Simulation summary

Crystal; Symmetry; Case; Method; Remark; Result
4H-SiC(0001) with each top Si singly capped by H, 1.0 H per nm² of which are replaced by Br; -; removal of one surface atom as SiBr(g), 0.98 nm² surface cell; RPBE//r2SCAN+rVV10; "not checked against measurements; an upper bound; on the hexagonally stacked one of this polytype's two terraces"; removal energy (at the easiest site found, with any ligands taken from the surface) 8.07 eV
bare Cu(111); -; "Sn atom (in C6H18N3Sn; bonded to 3 N, and to 3 Cu of the surface) of reacted Sn(NMe2)4 (split into C6H18N3Sn (on Cu) and C2H6N (on Cu)), coverage 0.67 per nm²"; RPBE ΔSCF on r2SCAN+rVV10 geometries; "its lab check passed, but had no case like this; its calibration, in a metal, may not carry over; other products may be lower"; core-level Sn 3d5/2 binding energy (from the Fermi level, calibrated to one measured line) 485.39 eV
gas-phase reaction MgCp(OtBu) → MgCp + OtBu; -; -; PBE0-D3(BJ); not checked against measurements; reaction entropy at 298 K and 1 bar 149 J/(mol K)
cubic AlAs; #216; (111)[11-2] shear with a fixed superimposed hydrostatic pressure of 4 GPa, other stresses relaxed to their hydrostatic values, stress and strain in excess of the hydrostatic preload; DFT (r2SCAN); -; "volume change (at 1.4% shear strain) 0.0 %; volume change (at 3.5% shear strain) 0.0 %; volume change (at 7% shear strain) -0.2 %; volume change (at 10.5% shear strain) -0.4 %; volume change (at 14% shear strain) -0.7 %; volume change (at 17.5% shear strain) -1.1 %"
a shorted capacitor of polar (Pca21) HfO2 (001) between Rh(110) electrodes; -; 8 cation planes thick, fcc Rh strained to fit the film, abrupt single-domain model, polarization counted from cubic fluorite, polarized from bottom to top, with one O moved from the film's outermost layer into the electrode at the bottom interface, one per 79 Å², neutral cell, planes counted from the interface that the polarization points away from; r2SCAN+rVV10; not checked against measurements; "defect-induced band shift relative to the Fermi level in cation plane 7 -0.03 eV; defect-induced band shift relative to the Fermi level in cation plane 8 -0.01 eV"
H3PO4-promoted hydrolytic cleavage of the Si(NH2)2-NH bond (Si–N) in cyclic Si(NH2)2NH(SiH2NH) (a cluster model for silicon nitride) in water; -; associative pathway, 3 additional explicit waters, etchant concentration 1 mol/L; LC-ωPBE-D3(BJ)/SMD//B3LYP-D4; this method missed its lab check; "Gibbs energy of the fourth intermediate relative to the separated reactants (adduct, 25 °C) -82.5 kJ/mol; Gibbs energy of the sixth intermediate relative to the separated reactants (adduct, 25 °C) -92.7 kJ/mol; Gibbs energy of the sixth transition state relative to the separated reactants (Si-N breaks, 25 °C) -87.1 kJ/mol"
clean Pd(111) surface; -; "C atom (bonded to 3 F and C; one of 2 alike) of intact adsorbed hexafluoroacetylacetone (enol), surface concentration Γ = 0.95 nm⁻²"; PBEsol ΔSCF on r2SCAN+rVV10 geometries; its lab check passed, but had no case like this; core-level C 1s binding energy (from the Fermi level, calibrated to one measured line) 290.92 eV
tetragonal HfO2; #137; Ba dopant on a Hf site (Ba_Hf), using elemental reference phases for the atomic chemical potentials; r2SCAN with HSE06 band edges; not checked against measurements; "formation energy with Fermi level in mid gap 5.10 eV; most stable charge with Fermi level in mid gap -2 e"
cuprite (Cu2O); -; Cl–N complex (Cl_O–N_O), charge 0, atom: N with 5 Cu at 1.82 to 1.89 Å, part of the defect; HSE06 ΔSCF on r2SCAN geometries; such values missed their lab check; core-level N 1s binding-energy shift (relative to N on O's site at charge -1) 1.42 eV
amorphous In-Ga-Zn oxide (In:Ga:Zn = 2:1:3); -; "O atom (bonded to 4 Zn; 3.07 Å from the defect) at interstitial H (charge +1; as a hydroxyl; nearest metals Zn at 2.5 Å, Zn at 2.5 Å, Zn at 2.6 Å, In at 2.7 Å and In at 3.2 Å)"; LAK on r2SCAN geometries; "such values missed their lab check; a learned potential made the glass; includes a lasting rearrangement of the glass"; quadrupole coupling C_Q of ¹⁷O 2.17 MHz
H/Si(110); -; "reaction Si(SiH3)4(g) + H* → Si(SiH3)3* + SiH4(g) (exchange with a surface group; the two bonds swap partners) at a surface Si atom, 1.25 nm² supercell"; r2SCAN+rVV10; not checked against measurements; "adsorption energy before reaction (negative if bound) -0.35 eV; reaction energy (from the separated reactants to the separated products) -0.29 eV"
amorphous indium gallium zinc oxide with an atomic ratio of In:Ga:Zn = 1:4:1; -; "O atom (neighbours Ga at 1.86 Å (which has 4 O), Ga at 1.89 Å (3 O), Zn at 1.98 Å (4 O); 3.09 Å from the defect) at an O vacancy holding one H (charge 0; as H on metal; the missing O was bonded to 3 Ga; nearest metals Ga at 1.8 Å, Ga at 2.1 Å, Ga at 2.3 Å, Zn at 2.8 Å and Ga at 3.1 Å)"; LAK on r2SCAN geometries; "not checked against measurements; a learned potential made the glass; this form is never the stable one in HSE06"; "isotropic ¹⁷O hyperfine coupling -97.0 MHz; principal ¹⁷O hyperfine value (smallest in size) -88.0 MHz; principal ¹⁷O hyperfine value (middle in size) -88.0 MHz; principal ¹⁷O hyperfine value (largest in size) -116 MHz"
surface reaction Si3H8* → SiH3SiH2* + SiH3* over Si-terminated tetragonal WSi2(112) pre-covered by 6.4 Br atoms per square nanometre; -; surface cell area 1.24 nm²; rev-vdW-DF2; "this method missed its lab check on clean surfaces' barriers; the layer has a lower arrangement that the search missed; the surface itself rearranges; the layer rearranges into a higher form than its reference, and a lower one may exist; DFT didn't follow the whole path"; "energy of the transition state relative to the gas-phase reactant 1.22 eV; energy of the transition state less that on the clean surface, both relative to the gas 1.26 eV"
clean Al(111) surface; -; "C atom (in CO; bonded to O, and to 3 Al of the surface) of the adsorbed product of the step Co(C5H5)(CO)* → Co(C5H5)* + CO* (earlier: CoCp(CO)2 dissociates at its bond to CO), surface concentration Γ = 0.91 nm⁻²"; r2SCAN ΔSCF on r2SCAN+rVV10 geometries; "its lab check passed, but had no case like this; the product may have lower forms"; core-level C 1s binding energy (from the Fermi level, calibrated to one measured line) 284.49 eV
the reaction Ru(PhEt)(chd)* + O* → Ru(cyclo[CH2CHCHCHCHCH])(PhEt)* + OH* on Ru(10-11); -; PhEt: ethylbenzene, chd: 1,3-cyclohexadiene; optB88-vdW//rev-vdW-DF2; "the same calculation in rev-vdW-DF2 missed its lab check; an adsorbed state has a lower form, perhaps behind a barrier; a lower path, on which other bonds change too, may exist"; activation barrier from the separately adsorbed reactants 2.11 eV
potassium-doped HfO2, monoclinic P21/c polymorph, 6.25% cation-site substitution, 4.69% of O sites vacant as compensation; -; σ = 0, single SQS configuration, Hf30K2O61; HSE06 on r2SCAN+rVV10 geometries; not checked against measurements; computed band gap (counting any defect levels) 5.3 eV